Calculated properties

## orthorhombic ordered Ga0.2Al0.8Sb in Imm2
DFT-r2SCAN results
theoretical density: 4.45 g/cm³
E_compound − E_competing phases: 2 meV per atom
crystal binding energy relative to isolated atoms: 3.25 eV/atom

## orthorhombic In2W3O12 (indium tungstate) in Pbcn
DFT-HSE06 results
formation energy: -2.02 eV/atom

## tetragonal ordered Mg0.5Hg0.25Zn0.25Se in I-42m
DFT-r2SCAN results
a-axis lattice thermal conductivity at room temperature (r2SCAN, phonon BTE): 2.73 W m⁻¹ K⁻¹
lattice thermal conductivity along the b axis at room temperature (BTE, r2SCAN): 2.73 W m⁻¹ K⁻¹
c-axis phonon thermal conductivity κph at room temperature (Boltzmann transport equation, r²SCAN meta-GGA): 2.22 W m⁻¹ K⁻¹
phonon MFP at 50% of cumulative κL at room temperature from the Boltzmann transport equation with r2SCAN: 51.2 nm
average lattice thermal conductivity κL at room temperature without isotope scattering (Boltzmann transport equation, r2SCAN): 2.62 W m⁻¹ K⁻¹
proportion of heat-carrying phonon scattering due to four-phonon interactions in an r2SCAN BTE calculation at room temperature: 23.8 %

## cubic Ba4Bi3 in I-43d
r2SCAN+rVV10 results
formation energy: -1.17 eV/atom

## tetragonal Hf2MoIn in P4/mmm
DFT-r2SCAN results
atomic volume: 19.9 Å^3/atom

## trigonal BiMn2O6 in P-31m, temperature: 300
Boltzmann equation in the hybrid HSE06 results
phonon ⟨Γ/ω⟩ at room temperature (HSE06, BTE): 0.93 %
relative weight of the Wigner coherence term in κ_lat at room temperature (BTE with the HSE06 hybrid functional): 5.21 %

## hexagonal CaC6 in P63/mmc
DFT-r2SCAN results
formation energy: -0.06 eV/atom

## rhombohedral NaNbN2 in R-3m
the Wannier-Mott model (on r2SCAN's masses and permittivity) results
remark: by the Wannier-Mott model
computed binding energy of the exciton associated with the optical gap: 0.05 eV